DFT results

PBEsol run on TiTcCoSn [F-43m], (110) surface, 4.3 Å film finished: density of states within about 0.2 eV of the Fermi level = 1.057 states/eV per atom, spin polarisation near the Fermi level = -31.12 %, largest spin moment on one atom = 0.389 μB
B3LYP run on KNaCd₂Sb₂ [No. 164] (remark: doubtful: it relaxed to a cell whose proportions differ from the given one's by over 8%) finished: calculated widest gap near the Fermi level = 0.877 eV, calculated gap between filled and empty levels = 0.877 eV
HSE06 run on Ti3Mo2 [R-3m], (0001) surface, 13.7 Å film finished: density of states within about 0.2 eV of the Fermi level = 0.876 states/eV per atom
HSE06 run on Cs₃Ag₃P₂ [No. 166], neutral H interstitial (Hᵢ), simulation box of 32 atoms finished: calculated widest gap near the Fermi level = 1.959 eV, calculated gap between filled and empty levels = 0.000 eV
optB88-vdW run on RuPdP [F-43m] finished: volume = 14.8 Å³/atom
optB88-vdW run on Al₄NP₃ [No. 160], (112̄0)-oriented surface, t_film = 7.4 Å finished: ionization potential = 5.82 eV
PET-OMAD-S (machine-learned potential) run on Au₃In₄Sb₂ [No. 156], neutral missing Au atom (v_Au) (next to 7 In and 1 Sb), 36-atom supercell, referenced to the pure elements finished: formation energy = 0.90 eV
HISS run on GaSF, atomically thin sheet finished: ionization potential = 9.78 eV
PBEsol run on Y₂MnSe₄ [No. 227], neutral Se interstitial (Seᵢ), simulation box of 28 atoms finished: calculated widest gap near the Fermi level = 0.431 eV, calculated gap between filled and empty levels = 0.431 eV
r²SCAN+rVV10 run on rhombohedral Bi2Te3 [R-3m], sheet, 3 layers finished: electron affinity = 4.44 eV [observed: Bi2Te3 (R-3m): electron affinity = 5.2 eV]
r2SCAN run on TiNb [I4/mmm], (110) surface, 4.9 Å film finished: calculated band gap = 0.00 eV
r²SCAN+D3(BJ)-ATM run on VNbO4 [C2/m], (110) surface, 11.0 Å film finished: electron affinity = 4.19 eV
TASK run on AgCuZnGeTe4 [I-4], Cd substituting for Ag, 20% Cd finished: density of states within about 0.4 eV of the Fermi level = 0.165 states/eV per atom
MACE-MPA-0 (machine-learned potential) run on Cd₃HgS₃Se [No. 8] finished: bulk modulus = 47 GPa
PET-OMAD-S (machine-learned potential) run on Mg₄Y₅Ag [No. 123], neutral missing Mg atom (v_Mg) (8-fold site), 40-atom supercell, referenced to the pure elements finished: formation energy = 1.26 eV
vdW-DF3-opt1 run on MgSbSe₂I [No. 12] (remark: doubtful: it includes the strain energy of another functional's geometry) finished: formation energy = -0.82 eV/atom